Calculated properties

We ran transition-state theory on ωB97M-V//r2SCAN+rVV10 on p-toluidine adsorbed on NH2/NH-terminated amorphous Si3N4 (4.3 NH2/nm², 4.3 NH/nm²) (in-plane cell area 1.16 nm²) (remark: not checked against measurements; one patch of a glass that a learned potential made; the slab has a lower form) and found that its Arrhenius activation energy of molecular desorption (250 °C) is 0.83 eV, its log10 of the rate constant of molecular desorption in s⁻¹ (150 °C) is 8.0, its log10 of the rate constant of molecular desorption in s⁻¹ (250 °C) is 9.9, its log10 of the rate constant of molecular desorption in s⁻¹ (350 °C) is 11.2 and its log10 of the rate constant of molecular desorption in s⁻¹ (450 °C) is 12.1.
When trimethylindium adsorbed on a full inhibitor layer of (dimethylamino)trimethylsilane (bound by SiMe3(NMe2) → SiC5H14N* + ½ H2; 2.0 per nm²), less one molecule per cell, on Mo(110) (clean surface) (in-plane cell area 1.54 nm²) is calculated with transition-state theory on optB88-vdW//r2SCAN+rVV10 (remark: not checked against measurements; with estimated vibrations), the Arrhenius activation energy of molecular desorption (250 °C) is 0.60 eV, the log10 of the rate constant of molecular desorption in s⁻¹ (150 °C) is 9.2, the log10 of the rate constant of molecular desorption in s⁻¹ (250 °C) is 10.6 and the log10 of the rate constant of molecular desorption in s⁻¹ (350 °C) is 11.5.